First-principles data

Compound; Symmetry; Theory; Remark; E_form [eV per atom]
NbCo₃Al₂; No. 123; PBEsol; -; -0.47
Sc₆TiV₃Ag₂; No. 107; r2SCAN; "not the ground state; doubtful"; -0.05